Calculated properties

| Crystal | System | Method | Remark | Rigid-band blue shift of the absorption edge of the undoped host at the same hole density [eV] | Optical effective mass of the undoped host at the same hole concentration in the rigid-band approximation [m_0] | Bare plasma frequency ω$_p$ of the pristine host under rigid-band p-type doping to the same carrier density [eV] |
|---|---|---|---|---|---|---|
| F-43m ZnTe with [Sb_Te] = 1.1×10²¹ cm⁻³ (6.25% of Te sites) | periodic array of neutral dopants, at the undoped r2SCAN+rVV10 lattice, no spin-orbit coupling | r²SCAN | the same calculation in HSE06 missed its lab check | 0.454 | 0.543 | 1.68 |
| F-43m GaSb host with calcium incorporated at 3.12% of the gallium lattice positions (5.5×10²⁰ cm⁻³) | periodic array of neutral dopants, at the undoped r2SCAN+rVV10 lattice, site symmetry 3m, no spin-orbit coupling | r²SCAN | the same calculation in HSE06 missed its lab check; another form is close in energy, and other methods may prefer it | 0.487 | 0.320 | 1.54 |